crystal; space group; case; functional; remark; result
S at the Σ5 (001) twist grain boundary in bcc Mo; -; solute at its minimum-energy site, area per solute 0.99 nm²; r²SCAN; -; "minimum S-Mo distance from the solute 2.33 Å; Bader charge of the S solute -1.25 e; volume of the Voronoi polyhedron around the S solute 12.5 Å^3"
wurtzite GaN; P63mc, hexagonal; Ga on the N site (GaN), charge +2, spin 1, about C3v symmetry, nucleus: Ga with 3 N at 1.90 to 1.92 Å and 1 Ga at 2.37 Å, 2.37 Å from the atom with the most spin, mean of 3 alike; HSE; -; "CQ(⁶⁹Ga) 42.4 MHz; η 0.20; Voronoi spin population of the atom 0.174 electrons; PAW-sphere s spin population of the atom 0.014 electrons; p contribution to the site's PAW-sphere spin magnetisation 0.090 electrons; atomic d spin population ρd (PAW sphere) 0.022 electrons"
a-InGaZnO (In:Ga:Zn = 1:3:6); -; "O atom (neighbours Zn at 1.88 Å (which has 4 O), Zn at 1.91 Å (4 O), In at 2.13 Å (5 O); 2.81 Å from the defect) at an O vacancy (charge +1; the missing O was bonded to 1 Ga and 3 Zn; nearest metals Zn at 1.8 Å, Zn at 2.1 Å, Zn at 2.3 Å, Ga at 2.7 Å and Zn at 2.9 Å)"; LAK on r²SCAN geometries; "a learned potential made the glass; this form is never the stable one in HSE06"; "integrated s spin density within the atom's PAW sphere 0.006 electrons; p spin population ρp inside the atom's PAW sphere 0.051 electrons"
Ru; P63/mmc; randomly placed interstitial N atoms, 3.1 per 100 lattice sites; GGA-PBEsol; -; "density 12.5 g/cm3; volume dilatation referred to a perfect lattice of as many sites (uncertain by no less than 0.5 percentage points) 1.8 %"
fcc Ir(111)/TiN(111)/fcc Ir(111) junction with 7 atomic layers of N-terminated rock-salt TiN; -; layers named in order from the bottom, domain matching 16:13:16 in surface cells, strain within 0.5%, close-packed rows offset in azimuth by 14° then 14° relative to the preceding layer, one lead twinned relative to the other; RPBE; "the same calculation in r2SCAN missed its lab check; an idealized interface; a lower structure may exist"; "interfacial work of adhesion between TiN and the underlying Ir 1.11 J/m^2; work of adhesion per unit area of the upper Ir to the TiN 1.15 J/m^2"
free-standing (101) slab of polar orthorhombic (Pca21) Hf0.5Zr0.5O2 with 8 cation layers; -; polar axis: c, cation order: alternating Hf/Zr planes, cell: 1×2 (74 Å²), adsorbates per cell: 3 OH⁻ (positive face) and 3 H⁺ (negative face); r²SCAN+rVV10; not checked against measurements; "normalised mid-film polar displacement δ/δ_bulk along the bulk displacement direction 136 %; magnitude of the in-plane cation–anion polar displacement at the film center 0.257 Å; polar cation shift u⊥ w.r.t. anions (film center, toward the + face) 0.300 Å"
Ga-O bond-breaking step in wet etching of Ga2O3 (modeled by the Ga(OH)F(H2O)-OGa(OH)2(H2O) cluster) by liquid water; -; model with 3 extra explicit waters, bond hydrolysis in pure water; LC-ωPBE-D3(BJ)/SMD//B3LYP-D4; "this method missed its lab check; the change with temperature is unreliable; the metal has fewer neighbors than in many solids, so may react far more easily than its film; the metal may hold too few waters; ωB97M-V's barriers on metals are below measured ones; forms with a further bridge, which can be much lower, were left out"; "log10 of the reaction rate per bond in 1/s from the Eyring equation for pure water at 80 °C 8.0; log10 of the reaction rate per bond in 1/s from the Eyring equation for pure water at 160 °C 7.0"
H scission step SiH2OC(CH3)(CHC(CH3)(O))* → SiHOC(CH3)(CHC(CH3)(O))* + H* on the (211) facet of Rh; -; -; rev-vdW-DF2; "not checked against measurements; a bond is so stretched that an adsorbate may be little more than its pieces"; ΔE of reaction with adsorbates at infinite separation -0.60 eV
wurtzite AlN with Ca on 8.33% of the cation sites and Hf on 8.33% of the cation sites; -; (0001) film at 0% biaxial strain, one quasi-random Al40Ca4Hf4N48 cell; r²SCAN+rVV10; -; "average Z*_Born(Al) for directions perpendicular to c 2.57 e; average cc component of the Born effective charge tensor of Al 2.72 e; average Z*_Born(Ca) for directions perpendicular to c 2.16 e; average cc component of the Born effective charge tensor of Ca 2.32 e; average Z*_Born(Hf) for directions perpendicular to c 3.55 e; average cc component of the Born effective charge tensor of Hf 4.07 e"
gas-phase reaction e + SF4Br → SF3Br + F⁺ + 2e; -; -; ωB97M-V//ωB97X-D3(BJ); "not checked against measurements; a species has a lower, rearranged form; the neutral has a lower form"; thermochemical threshold at 0 K 18.87 eV
the aqueous oxidation of the Si-Sn bond of SiF3-SnH3 (a cluster model of SiGeSn) by HO2⁻; -; 3 further explicit waters, etchant at 1 mol/L, multistep oxidation; LC-ωPBE-D3(BJ)/SMD//B3LYP-D4; "this method missed its lab check; the change with temperature is unreliable; B3LYP-D4 and ωB97M-V disagree, so the saddle may be misplaced"; log10 of the Eyring rate constant per bond (s⁻¹) at 80 °C and 1 M etchant 3.2
SiHBr3 surface species on an WSi2(112) slab (tetragonal, Si-terminated); -; -; optB88-vdW//rev-vdW-DF2; the same calculation in rev-vdW-DF2 missed its lab check on binding energies; "harmonic free energy of adsorption at 10 Pa and 200 °C 0.67 eV; harmonic free energy of adsorption at 10 Pa and 300 °C 0.92 eV; harmonic free energy of adsorption at 10 Pa and 400 °C 1.17 eV"
Si(100)-(2×1) with one Si–NH2 and one Si–H per dimer and all Si–NH2 sites along the same edge of the row; -; full inhibitor layer of aniline (bound by aniline → C6H6N* + H*, opening a bond of the surface), supercell area 1.18 nm², surface density 2.5 molecules per nm²; optB88-vdW//r²SCAN+rVV10; "r2SCAN+rVV10 missed its lab check on layers' densities and losses; this layer may not form"; "average ΔE of reaction per molecule -0.87 eV; reaction energy of putting back the most weakly held molecule -0.89 eV"
wurtzite AlN containing 41.7 at.% scandium relative to total cations; -; (0001) film, equibiaxial strain 0%, one SQS realization, cell contents Al28Sc20N48; r²SCAN+rVV10; this method missed its lab check; "ε∞,⊥ 5.14; extraordinary component of the high-frequency dielectric tensor, E ∥ c 5.41"
aqueous-phase conversion of [TaF2(OH)4]⁻ to [TaOF2(OH)3]²⁻ with release of H⁺; -; -; PBE0-D3(BJ)/SMD//B3LYP-D4 with no outer waters and a literature proton hydration energy; "the same calculation in ωB97M-V/SMD missed its lab check; the method's mean absolute error on like measurements is 4.1 log units"; ionisation constant pKa at 25 °C 12.5
the gas-phase ion-pair formation e⁻ + RhClBr2 → RhClBr⁺ + Br⁻ + e⁻; -; -; r²SCAN-D4//ωB97X-D3(BJ); "not checked against measurements; a ground state's spin is unsure"; thermochemical threshold at 0 K 8.24 eV